Computed values

PBEsol on HSE06 geometries predicts that a Rh_Ga center in beta-Ga2O3 (charge +1, spin 1/2, on the Ga site with 6 O at a mean 2.00 Å, about Cs symmetry, nucleus: Ga with 4 O at 1.82 to 1.90 Å, 3.34 Å from the atom with the most spin) has a quadrupole coupling eQVzz/h of ⁶⁹Ga of 19.8 MHz and a net spin on the atom (in its Voronoi cell) of 0.004 electrons.